Computed values

| Formula | Symmetry | Case | Theory | Remark | Result |
|---|---|---|---|---|---|
| Pt5Ge | C2/m, monoclinic | neutral point defect V_Pt (next to 3 Ge and 10 Pt), 36-atom simulation cell, Pt-rich chemical potentials | DFT-r2SCAN | - | defect formation energy 0.51 eV |
| Mn6Co6WGe5 | P-62m | middle pair | DFT-HSE06 | doubtful: the cell, or its vacuum, may be too small for this result | net spin moment of the cell 51.5 μB |
| Zr2Ta2MoC5 (010) | Imm2, orthorhombic | 4.5 Å thick film | r²SCAN+rVV10 | - | work function 3.09 eV |
| Tl2ZnSnSe4 | I-42m, tetragonal | - | BEEF-vdW | doubtful: it includes the strain energy of another functional's geometry | energy of formation -0.49 eV/atom |